{"formula": "K2LiScBr6", "sg": "I4/m", "case": "+1.5% biaxial strain in the (001) plane, other dimensions held", "xc": "DFT (PBEsol)", "average in-plane stress (tensile positive) [GPa]": 0.648}
{"formula": "Pd5ZnBi", "sg": "P4/mmm", "case": "+3% biaxial strain in the (001) plane", "xc": "DFT (PBEsol)", "average in-plane stress (tensile positive) [GPa]": 2.461}
{"formula": "In4GaAsSb4", "sg": "Imm2", "case": "-1.6% biaxial strain in the (001) plane", "xc": "DFT (PBEsol)", "average in-plane stress (tensile positive) [GPa]": -1.088}
{"formula": "Ba6SnO8", "sg": "Fm-3m", "case": "-1.5% biaxial strain in the (001) plane", "xc": "r2SCAN meta-GGA", "average in-plane stress (tensile positive) [GPa]": -2.410}
{"formula": "NbCu7", "sg": "Fm-3m", "case": "-0.8% biaxial strain in the (001) plane", "xc": "DFT (PBEsol)", "average in-plane stress (tensile positive) [GPa]": -1.209}
{"formula": "InBi", "sg": "P4/nmm", "case": "+2.4% biaxial strain in the (110) plane, other dimensions held", "xc": "r2SCAN meta-GGA", "average in-plane stress (tensile positive) [GPa]": 1.360}
{"formula": "Nb2V3Fe", "sg": "R-3m", "case": "+1.6% biaxial strain in the (0001) plane, other dimensions held", "xc": "r2SCAN meta-GGA", "average in-plane stress (tensile positive) [GPa]": 6.762}
{"formula": "Ba3As2Sb", "sg": "P-62m", "case": "-3.6% biaxial strain in the (10-10) plane, other dimensions held", "xc": "r2SCAN meta-GGA", "average in-plane stress (tensile positive) [GPa]": -3.093}
{"formula": "Hf2Zr3N4", "sg": "P-3m1", "case": "+3% biaxial strain in the (0001) plane, other dimensions held", "xc": "r2SCAN meta-GGA", "average in-plane stress (tensile positive) [GPa]": 14.49}
{"formula": "PdSn4", "sg": "Ccce", "case": "+3% biaxial strain in the (001) plane, other dimensions held", "xc": "r2SCAN meta-GGA", "average in-plane stress (tensile positive) [GPa]": 3.322}
{"formula": "CaPdBN", "sg": "P4/nmm", "case": "+3% biaxial strain in the (110) plane, other dimensions held", "xc": "rMS-RPBEl", "average in-plane stress (tensile positive) [GPa]": 7.792}
{"formula": "AgPtAu6", "sg": "I4/mmm", "case": "+1.5% biaxial strain in the (110) plane", "xc": "r2SCAN meta-GGA", "average in-plane stress (tensile positive) [GPa]": 1.514}